Calculated properties

At the hybrid DFT (HSE06) level, B33 HfNi (Cmcm, #63) (r2SCAN structure, axes a < c < b) shows a ballistic conductance per area (across the (001) plane) of 0.409 ×10¹⁵ S/m², a ballistic conductance per area (across the (100) plane) of 0.555 ×10¹⁵ S/m², a ballistic conductance per area (across the (010) plane) of 0.483 ×10¹⁵ S/m², a ballistic conductance per area (across the (110) plane) of 0.546 ×10¹⁵ S/m², a ballistic conductance per area (across the (101) plane) of 0.536 ×10¹⁵ S/m² and a ballistic conductance per area (across the (011) plane) of 0.431 ×10¹⁵ S/m².

At the harmonic transition-state theory on rev-vdW-DF2 level, the reaction Cu(acac)2* → Cu(CH3C(O)CHC(CH2)O)(acac)* + H* on Al-terminated θ-CuAl2(001) precovered with 5.5 CH3 per nm² (1.83 nm² cell, acac: acetylacetonate) (remark: this method missed its lab check on clean surfaces' barriers; a bond is so stretched that an adsorbate may be little more than its pieces; the layer rearranges into a higher form than its reference, and a lower one may exist; the surface itself rearranges; may be too fast, as any rise to the separated fragments isn't counted) shows a log10 of the forward rate constant in s⁻¹ (200 °C) of 3.8, a log10 of the forward rate constant in s⁻¹ (300 °C) of 5.4 and a log10 of the forward rate constant in s⁻¹ (400 °C) of 6.5.

According to DFT (r2SCAN), hexagonal Ta2N (P-31m, #162) has a lattice constant a of 5.290 Å and a lattice constant c of 4.931 Å. In experiments on Ta2N (P-31m), a = 5.255, c = 4.919 Å (trigonal).

According to DFT (PBEsol), RuAl (Pm-3m, #221) (in biaxial tension in (111), equal strains in the plane, free along its normal) has a mean in-plane true stress (at 0.8% biaxial strain) of 3.47 GPa, a mean in-plane true stress (at 2% biaxial strain) of 8.34 GPa, a mean in-plane true stress (at 4% biaxial strain) of 15.5 GPa, a mean in-plane true stress (at 6% biaxial strain) of 21.5 GPa and a mean in-plane true stress (at 8% biaxial strain) of 26.3 GPa.

At the rev-vdW-DF2 level, CCCC adsorbed on the Ir (211) facet shows a shortest bond from adsorbate C to surface Ir of 2.01 Å and a longest C-C bond length within the adsorbate of 1.49 Å.

At the ωB97M-V/SMD//B3LYP-D4 level, aqueous-phase Si–N bond scission by HF + H3O⁺ in the SiCN model cluster Si(CH3)(NH2)2-NHSiH3 (3 further explicit waters, etchant at 1 mol/L, its parts already together, an alternative to the lowest path found, associative path) (remark: this method missed its lab check; ωB97M-V's Si-N barriers are far below those from measured etch rates) shows a Gibbs energy barrier at 25 °C (largest rise from the reactants or any minimum reached first) of 40.4 kJ/mol.

At the rev-vdW-DF2//r2SCAN+rVV10 level, the reaction Ru(EtCp)(dmpd) → C14H19Ru* + H* (by C-H scission, on the surface's metal atoms; Ru(EtCp)(dmpd) = (2,4-dimethylpentadienyl)(ethylcyclopentadienyl)ruthenium) on bare TiN(100) (1.16 nm² cell) (remark: r2SCAN+rVV10 missed its lab check on barriers; its electronic state is in doubt) shows an activation barrier (from the adsorbed state) of 1.71 eV and a transition-state energy (relative to the separated reactants) of 0.76 eV.

According to r2SCAN on HSE06 geometries, the Mg(Si)-N(O) complex in α-quartz SiO2 (charge +1, spin 1, about C1 symmetry, nucleus: Si with 3 O at 1.59 to 1.60 Å and 1 N at 1.93 Å, 1.93 Å from the atom with the most spin) (remark: the isotropic part lacks core polarization) has an isotropic ²⁹Si hyperfine coupling a of -18.1 MHz and an axial ²⁹Si hyperfine coupling b (A∥ = a + 2b) of -2.46 MHz.